Calculated properties

The etch step *W + *OH + HCl(g) → *W-Cl + H2O(g) (HCl turning OH into H2O; once the site has reacted with 1 HCl) on W(110), with half a layer of O in threefold hollows (2×1) (simulation cell with a 1.13 nm² cross-section parallel to the surface) was studied in r2SCAN+rVV10 (remark: not checked against measurements; a better way to the gas may need less), where its energy change on desorption of the gaseous product equals 0.74 eV.
the elementary step SiHBr₂* → SiHBr* + Br* on the Si-terminated (210) surface of TiSi (cell with b < c < a) was studied in harmonic transition-state theory on RPBE//rev-vdW-DF2, where its log10 k_fwd (s⁻¹) at 200 °C equals 11.6, its log10 k_fwd (s⁻¹) at 300 °C equals 11.8, its log10 k_fwd (s⁻¹) at 400 °C equals 12.0 and its log10 of the reverse rate constant in s⁻¹ at 300 °C, per site at unit coverages equals 11.1.
the gas-phase dissociation In(vinyl)3⁺ → In(vinyl)2⁺ + C2H3 was studied in ωB97M-V//ωB97X-D3(BJ) (remark: not checked against measurements), where its dissociation energy at 0 K equals 0.78 eV.
Within LDA, antipolar orthorhombic ZrO₂ (space group Pbca) with substitutional calcium at 3.12% of cation sites, charge-compensating vacancies at 1.56% of O sites and uncompensated vacancies at another 1.56% of O sites (zero stress, one Zr₃₁CaO₆₂ special quasirandom structure (SQS)) (remark: not checked against measurements) is found to have a calculated VBM–CBM gap (counting any defect levels) of 1.36 eV.
Within r2SCAN ΔSCF on r2SCAN+rVV10 geometries, a Cl atom (bonded to Si of the surface) of the adsorbed product of the step MoO2Cl2 → MoO2Cl* + Cl* on clean Si(100)-p(2×2) surface with asymmetric dimers (adsorbate coverage of 0.85 per nm²) (remark: not checked against measurements; the product may have lower forms; less sure, as electrons probably drifted into a level that the hole pulls down) is found to have a Cl 2p3/2 binding energy shift relative to Cl bonded to Mo in gas-phase MoO₂Cl₂ of -2.55 eV and a Cl 2p3/2 BE shift due to final-state effects, referenced to Cl bound to Mo in MoO₂Cl₂ vapor of -1.74 eV.
Within r2SCAN+rVV10//rev-vdW-DF2, layer of Br adatoms on the Si-terminated (112) surface of tetragonal MoSi₂ (1.24 nm² of surface per periodic cell) (remark: not checked against measurements) is found to have a mean reaction energy per adsorbate for forming the adlayer from Br₂(g), at 0.8 nm⁻² of -2.20 eV, a mean reaction energy per adsorbate for forming the adlayer from Br₂(g), at 3.2 nm⁻² of -2.07 eV and a mean reaction energy per adsorbate for forming the adlayer from Br₂(g), at 4.8 nm⁻² of -2.00 eV.
Within r2SCAN+rVV10, the reaction Mo(MeCp)(CO)2(NO) → Mo(MeCp)(CO)(NO)* + CO (Mo(MeCp)(CO)2(NO) = dicarbonyl(methylcyclopentadienyl)(nitrosyl)molybdenum) at a full inhibitor layer of bis(dimethylamino)dimethylsilane (bound by SiMe2(NMe2)2 + H* → SiC4H12N* + C2H7N; 1.8 per nm²), less one molecule per cell, on a-Al₂O₃ with an OH site density of 7.2 sites/nm² (cell footprint 1.11 nm²) (remark: not checked against measurements; one patch of a glass that a learned potential made; the slab has a lower form) is found to have a final-state energy with products adsorbed, relative to reactants at infinite separation of -0.30 eV and a reaction energy from the separated reactants to the separated products of -0.18 eV.
Within PBEsol ΔSCF on r2SCAN geometries, a Ru atom (bonded to 11 Ru at 2.55 to 2.75 Å; 2.6 Å from the defect's centre; 2.1 Å into the electrode from the electrode's outer plane) at a Ru vacancy (4.2 Å into the electrode from the electrode's outer plane) in a stack of metal-insulator-metal stack (amorphous SiO₂, Ru(0001) electrodes, O excess of 1.1 atoms/nm²) (remark: atoms' shifts narrowly missed their lab check; one small model of the interface) is found to have a XPS binding-energy shift of Ru 3d from the same atom's defect-free value of -0.14 eV, an initial-state part of the defect-induced Ru 3d BE shift (same atom, with vs. without the defect) of -0.12 eV and a final-state contribution to the Ru 3d core-level shift relative to the same atom without the defect of -0.02 eV.
A sodium substitutional on hafnium (NaHf) in m-hafnium(IV) oxide (charge -2, spin 1/2, about C1 symmetry, nucleus: O with 1 O at 2.15 Å and 4 Hf at 2.19 to 2.31 Å, 2.15 Å from the atom with the most spin) was studied in HSE06 (remark: this charge is never the stable one), where its isotropic hyperfine parameter a for ¹⁷O equals -67.7 MHz, its uniaxial hyperfine constant b of the oxygen-17 nucleus (A∥ = a + 2b) equals -45.0 MHz, its electric quadrupole interaction constant eQV_zz/h of O-17 equals -4.13 MHz, its η_Q equals 0.08, its integrated spin magnetization in the atom's Voronoi volume equals 0.270 electrons and its local s-channel spin population (PAW-sphere projection) equals 0.010 electrons.
a freestanding (100)-oriented rutile SnO₂ (P42/mnm) film 6 cation layers thick (ε_xx = ε_yy = +2%, clean slab) was studied in r2SCAN+rVV10 (remark: the same calculation in HSE06 missed its lab check; the k-mesh can miss a band edge), where its ionisation energy I from bulk E_v (mean of top and bottom faces) equals 8.33 eV.
Na on Si's site in zinc-blende GeSi [F-43m] was studied in HSE06, where its d_min(Na–Ge), q = +1 equals 2.66 Å, its off-centre displacement of the Na atom at charge +1 equals 1.00 Å, its d_min(Na–Ge), q = 0 equals 2.64 Å, its off-centre displacement of the Na atom at charge 0 equals 1.06 Å, its d_min(Na–Ge), q = -2 equals 2.66 Å and its off-centre displacement of the Na atom at charge -2 equals 1.10 Å.
An O atom (bonded to 2 In and 1 Ga; 2.86 Å from the defect) at an O vacancy holding one H (charge -1; as H on metal; the missing O was bonded to 2 In and 1 Ga; nearest metals Ga at 1.9 Å, In at 2.0 Å, In at 3.1 Å, Zn at 3.1 Å and In at 3.8 Å) in amorphous InGaZnO4 of low density (4.75 g/cm³) was studied in LAK on r2SCAN geometries (remark: such values missed their lab check; a learned potential made the glass; it may ionize in a larger cell; metals trap two of the electrons, and in HSE06 such forms are almost never as stable as charge +1), where its ¹⁷O quadrupolar coupling constant C_Q equals 4.82 MHz.